DFT results

At the transition-state theory on optB88-vdW//r2SCAN+rVV10 level, the reaction HfCp2Me2 → C12H15Hf* + H* (by C-H scission; HfCp2Me2 = bis(cyclopentadienyl)dimethylhafnium) at a full inhibitor layer of bis(dimethylamino)dimethylsilane (bound by SiMe2(NMe2)2 → SiC6H17N2* + ½ H2; 1.9 per nm²) on clean (0001) facet of Ru (supercell area 1.57 nm², p_gas = 10 Pa) (remark: not checked against measurements; an unconfirmed saddle; the inhibitors move aside, over an unknown barrier; with estimated vibrations) shows a Arrhenius activation energy of the reaction from the adsorbed state (250 °C) of 1.62 eV, a log10 of the rate constant of the reaction from the adsorbed state in s⁻¹ (250 °C) of -5.0, a log10 of the reverse rate constant in s⁻¹ (250 °C) of 4.5 and a log10 of the reaction probability per collision (250 °C) of -16.1.

At the transition-state theory on rev-vdW-DF2//r2SCAN+rVV10 level, the reaction [C4H11O3Si]H* + HfCp(NMe2)3 → [C4H11O3Si]Hf(C5H5)(NMe2)2* + HNMe2 (HfCp(NMe2)3 = (cyclopentadienyl)tris(dimethylamido)hafnium) at a full inhibitor layer of butyltrihydroxysilane (bound by Si(nBu)(OH)3 → SiC4H11O3* + ½ H2; 5.4 per nm²), less one molecule per cell, on clean (111) facet of Cu (supercell area 1.48 nm², p_gas = 10 Pa) (remark: not checked against measurements; from a constrained structure, not a true saddle; the reference layer relaxed to a lower form; with estimated vibrations) shows a Arrhenius activation energy of the reaction from the adsorbed state (250 °C) of 2.71 eV, a log10 of the rate constant of the reaction from the adsorbed state in s⁻¹ (250 °C) of -13.4 and a log10 of the reaction probability per collision (250 °C) of -28.7.

According to transition-state theory on rev-vdW-DF2//r2SCAN+rVV10, the reaction MoCl5 → MoCl4* + Cl* at a full inhibitor layer of acetone (bound by acetone → C3H5O* + ½ H2; 4.7 per nm²), less one molecule per cell, on clean (110) facet of W (supercell area 1.48 nm², p_gas = 10 Pa) (remark: not checked against measurements; the inhibitors move aside, over an unknown barrier; with estimated vibrations) has a Arrhenius activation energy of the reaction from the adsorbed state (400 °C) of 0.51 eV, a log10 of the rate constant of the reaction from the adsorbed state in s⁻¹ (400 °C) of 9.4, a log10 of the reverse rate constant in s⁻¹ (400 °C) of 11.7 and a log10 of the forward rate per site in s⁻¹, ignoring the reverse reaction (400 °C) of 4.1.

According to transition-state theory on rev-vdW-DF2//r2SCAN+rVV10, the reaction O-H* + Hf(NO3)4 → O-Hf(NO3)3* + HNO3 at a full inhibitor layer of aniline (bound by aniline + OH* → C6H6N* + H2O; 4.2 per nm²), less one molecule per cell, on a-HfO2 with a surface OH coverage of 6.7 per nm² (supercell area 1.19 nm², p_gas = 10 Pa) (remark: not checked against measurements; from a constrained structure, not a true saddle; one patch of a glass that a learned potential made; with estimated vibrations) has a Arrhenius activation energy of the reaction from the adsorbed state (250 °C) of 0.57 eV, a log10 of the rate constant of the reaction from the adsorbed state in s⁻¹ (250 °C) of 4.6 and a log10 of the reaction probability per collision (250 °C) of -8.2.

According to transition-state theory on ωB97M-V//r2SCAN+rVV10, the reaction [C8H17O3P]H* + Hf(NMe2)4 → [C8H17O3P]Hf(NMe2)3* + HNMe2 (Hf(NMe2)4 = tetrakis(dimethylamido)hafnium) at a full inhibitor layer of octylphosphonic acid (bound by OctPO3H2 + OH* → PC8H18O3* + H2O; 4.1 per nm²) on a-SiO2 with a surface OH coverage of 4.1 per nm² (supercell area 1.45 nm², p_gas = 10 Pa) (remark: not checked against measurements; one patch of a glass that a learned potential made; the slab has a lower form; with estimated vibrations) has a Arrhenius activation energy of the reaction from the adsorbed state (250 °C) of 1.55 eV, a log10 of the rate constant of the reaction from the adsorbed state in s⁻¹ (250 °C) of -5.0 and a log10 of the reaction probability per collision (250 °C) of -16.0.

At the transition-state theory on HSE06-D3(BJ)//r2SCAN+rVV10 level, the reaction Ge-H* + Si2H6 → Ge-SiH2(SiH3)* + H2 on H-capped germanium (100)-(2×1) surface, one H on each atom of the dimers (supercell area 1.28 nm², p_gas = 10 Pa) (remark: r2SCAN+rVV10 missed its lab check on sticking probabilities; other bonds change too) shows a Arrhenius activation energy of the reaction from the adsorbed state (250 °C) of 1.87 eV, a log10 of the rate constant of the reaction from the adsorbed state in s⁻¹ (250 °C) of -4.8, a log10 of the reverse rate constant in s⁻¹ (250 °C) of -8.4 and a log10 of the reaction probability per collision (250 °C) of -16.0.

According to transition-state theory on r2SCAN+rVV10, the reaction Ru(chd)(CO)2* + H2 → Ru(chd)(CO)2(H2) (which leaves the surface) on β-Si3N4(0001) with 6.0 OH and 6.0 NH per nm², carrying the product of Ru(chd)(CO)3 → Ru(chd)(CO)2* + CO (supercell area 1.50 nm², p_gas = 10 Pa) (remark: not checked against measurements; the reference surface relaxed to a lower form; the slab has a lower form) has a Arrhenius activation energy of the reaction from the adsorbed state (250 °C) of 0.42 eV, a log10 of the prefactor of the reaction from the adsorbed state in s⁻¹ (250 °C) of 12.3, a log10 of the rate constant of the reaction from the adsorbed state in s⁻¹ (250 °C) of 8.3, a log10 of the reverse rate constant in s⁻¹ (250 °C) of 8.2, a Arrhenius activation energy of desorption of the gaseous product (250 °C) of 0.50 eV and a log10 of the prefactor of desorption of the gaseous product in s⁻¹ (250 °C) of 17.7.

At the transition-state theory on rev-vdW-DF2//r2SCAN+rVV10 level, the reaction [C7H8N]* + MoCl5 → Cl* + [C7H8N]MoCl4* at a full inhibitor layer of p-toluidine (bound by toluidine → C7H8N* + ½ H2; 5.6 per nm²), less one molecule per cell, on bare TiN(100) (1.78 nm² cell, gas at 10 Pa) (remark: not checked against measurements; each molecule is taken to wait as the bound ion; from a constrained structure, not a true saddle; the adsorbed precursor is ionized, so this holds only at about one per cell; the top may be a constrained point on the way into the layer; the top of the way in, as none of the reaction's own was located; with estimated vibrations) shows a Arrhenius activation energy of the reaction from the adsorbed state (400 °C) of 2.22 eV, a log10 of the rate constant of the reaction from the adsorbed state in s⁻¹ (400 °C) of -5.4 and a log10 of the forward rate per site in s⁻¹, ignoring the reverse reaction (400 °C) of -11.1.